Calculated properties

Crystal & Space group & Case & Functional & Volume [Å³/atom] \\
\hline
ordered In$_{0.5}$Ga$_{1.5}$SSe$_2$ & #8 & - & DFT-PBEsol & 28.6 \\
ordered AuIn$_{0.5}$Al$_{0.5}$Te$_2$ & #82 & - & DFT (r2SCAN) & 31.6 \\
LaZr$_2$Ir$_2$ & #139 & - & optB88-vdW & 23.0 \\
Cr3Si-type Mo$_3$Sn & - & - & PET-OMat-S (machine-learned potential) & 16.6 \\
AgSb3O6 & P2/m & - & hybrid DFT (HSE06) & 15.7 \\
pyrite-type zinc peroxide & - & -3% biaxial strain in the (001) plane & SevenNet-l3i5 (machine-learned potential) & 9.9 \\
Ga$_2$S$_2$Se & #9 & -1% biaxial strain in the (001) plane & PET-OMat-S (machine-learned potential) & 24.0 \\
IrRhPt$_4$Al$_4$ & #12 & - & DFT (r2SCAN) & 15.1 \\
TiWCu & P4/nmm & - & BEEF-vdW & 15.0 \\
B4AlN2As3 & R3m & - & PET-OMAD-S (machine-learned potential) & 11.6 \\
HfZr$_2$SiO$_8$ & #121 & at 20 GPa & hybrid DFT (HSE06) & 9.9 \\
AlPS$_3$Se & #1 & -0.8% biaxial strain in the (001) plane & PET-OMat-S+D3(BJ) (machine-learned potential) & 22.3 \\
HgSb$_2$Se$_2$Cl$_2$ & #12 & - & PET-OMAD-S+D3(BJ) (machine-learned potential) & 25.3 \\
Ti$_2$W & #139 & - & PET-OMAD-S (machine-learned potential) & 16.0 \\
ordered Ge$_{0.5}$Si$_{0.5}$C & #160 & at 10 GPa & DFT (r2SCAN) & 11.1 \\
ordered Sr$_{1.5}$Ca$_{0.5}$SnO$_4$ & #6 & - & hybrid DFT (HSE06) & 14.3 \\